Computed values

The Ag_Zn defect in Mg5Zn [Pmmm] (1 in 12) was studied in HSE12s, where its mean density of states in a window of roughly ±0.4 eV centred on E_F equals 0.351 states/eV per atom. D03 triiron aluminide was studied in DFT (r2SCAN), where its mean density of states in a window of roughly ±0.4 eV centred on E_F equals 0.760 states/eV per atom, its spin polarization near E_F equals -54.98 % and its highest spin moment of any atom equals 2.652 μB. Measurements on Fe3Al (Fm-3m) find an ordered moment of 2.2 μB (for Fe, Fe_I site with eight Fe neighbours, ordered compound). pyrite-type Ir3Te8 [R-3] was studied in DFT-PBEsol, where its mean density of states in a window of roughly ±0.4 eV centred on E_F equals 0.325 states/eV per atom. GdCuGe [P63/mmc] was studied in PBEsol+SOC, where its mean density of states in a window of roughly ±0.4 eV centred on E_F equals 0.518 states/eV per atom, its highest spin moment of any atom equals 6.759 μB and its maximum magnitude of the site-projected orbital moment equals 0.047 μB. Within r²SCAN+rVV10, the Sc_Nb defect in beta-W-type Nb3In (1 in 24) is found to have a mean density of states in a window of roughly ±0.4 eV centred on E_F of 1.097 states/eV per atom. The Au_Fe defect (site 2 of 2) in MnFe6Ga [P-6m2] (1 in 18) was studied in DFT (r2SCAN), where its mean density of states in a window of roughly ±0.4 eV centred on E_F equals 0.718 states/eV per atom, its spin polarization near E_F equals -54.07 %, its cell spin magnetic moment equals 54 μB and its highest spin moment of any atom equals 3.495 μB. Ti5NbSb2 [P-4m2] was studied in DFT (r2SCAN), where its mean density of states in a window of roughly ±0.4 eV centred on E_F equals 1.310 states/eV per atom. ZrTiSi2Te2 [P4mm] was studied in hybrid DFT (HSE06) (remark: doubtful: it relaxed to a cell whose proportions differ from the given one's by over 8%), where its mean density of states in a window of roughly ±0.4 eV centred on E_F equals 0.213 states/eV per atom. Vanadium substituting for Ta in a sheet of Hf2TaS3Se3 (25% V) was studied in DFT (r2SCAN), where its mean density of states in a window of roughly ±0.4 eV centred on E_F equals 0.326 states/eV per atom, its spin polarization near E_F equals -1.26 %, its cell spin magnetic moment equals 2.097 μB and its highest spin moment of any atom equals 2.255 μB. Within DFT-PBEsol, the Sc_Hf defect in ordered Hf0.5Ti0.5As0.5P0.5 [P-6m2] (1 in 8) is found to have a mean density of states in a window of roughly ±0.4 eV centred on E_F of 0.353 states/eV per atom. Within r²SCAN+D3(BJ), the Vac_Sc^× defect (site 2 of 3) in Sc5ZrIn4 [P4/mmm] (40-atom cell) is found to have a mean density of states in a window of roughly ±0.4 eV centred on E_F of 0.769 states/eV per atom. Within hybrid DFT (HSE06), a neutral Nb vacancy in Zr2NbAu [P4/mmm] (32-atom cell) is found to have a mean density of states in a window of roughly ±0.4 eV centred on E_F of 0.852 states/eV per atom. GaAl5 [P-3m1] was studied in DFT (LDA), where its mean density of states in a window of roughly ±0.4 eV centred on E_F equals 0.411 states/eV per atom. Within BEEF-vdW, Fe substituting for Cr in TiCr2Pt9 [P4/mmm] (1 in 8) is found to have a mean density of states in a window of roughly ±0.4 eV centred on E_F of 0.913 states/eV per atom, a spin polarization near E_F of 38.68 %, a cell spin magnetic moment of 24.38 μB and a highest spin moment of any atom of 3.258 μB. The Zr_La defect (site 1 of 2) in La3Ru [Pnma] (4.17% Zr) was studied in r²SCAN+SOC, where its mean density of states in a window of roughly ±0.4 eV centred on E_F equals 1.103 states/eV per atom. Pb substituting for Sb in Ag2SnSbTe4 [P2/m] (1 in 4) was studied in DFT-PBEsol (remark: doubtful), where its mean density of states in a window of roughly ±0.4 eV centred on E_F equals 0.366 states/eV per atom. Within hybrid DFT (HSE06), the Vac_W^× defect in Ta4WRu3 [I4/mmm] (32-atom cell) is found to have a mean density of states in a window of roughly ±0.4 eV centred on E_F of 0.488 states/eV per atom. Within DFT (r2SCAN), Au6InBi5 [R32] is found to have a mean density of states in a window of roughly ±0.4 eV centred on E_F of 0.392 states/eV per atom. The Li_i^× defect in ordered Si0.5Sn0.5 [Fmmm] (48-atom cell) was studied in DFT (r2SCAN), where its mean density of states in a window of roughly ±0.4 eV centred on E_F equals 0.169 states/eV per atom. Within DFT (r2SCAN), the Hf_Zr defect (13-fold site) in Zr3Ni2Si4 [C2/m] (1 in 9) is found to have a mean density of states in a window of roughly ±0.4 eV centred on E_F of 0.376 states/eV per atom. Within DFT (r2SCAN), the Al_Ge defect in ordered Mg2IrGe0.5Si0.5 [P-6m2] (1 in 4) is found to have a mean density of states in a window of roughly ±0.4 eV centred on E_F of 0.300 states/eV per atom. Within WC, the In_Ag defect in LaAg2Al2 [I4/mmm] (25% In) is found to have a mean density of states in a window of roughly ±0.4 eV centred on E_F of 0.477 states/eV per atom. The Ni_Rh defect in Nb2IrRh [P4/mmm] (25% Ni) was studied in DFT (r2SCAN), where its mean density of states in a window of roughly ±0.4 eV centred on E_F equals 0.781 states/eV per atom. Within DFT (LDA), the Vac_Ga^× defect (site 1 of 7) in Mg3Ga13 [Amm2] (32-atom cell) is found to have a mean density of states in a window of roughly ±0.4 eV centred on E_F of 0.388 states/eV per atom.